Computed values

| Crystal | Case | Theory | Remark | Harmonic wavenumber (intensity-weighted mean) [cm-1] | Harmonic wavenumber with D in place of H [cm-1] |
|---|---|---|---|---|---|
| α-quartz SiO2(0001) with 9.7 geminal silanols per nm² | band of the Si-O stretch of OH bonded to Si (mixed with the antisymmetric Si-O stretch of OH bonded to Si; the higher in wavenumber of 2 such; 3 modes per cell) at the reacting site after the step O-H* + HfCl4 → O-HfCl3* + HCl, 1.4 nm² cell | r2SCAN+rVV10 | such values missed their lab check in r2SCAN+rVV10; the product may have lower forms | 958 | 961 |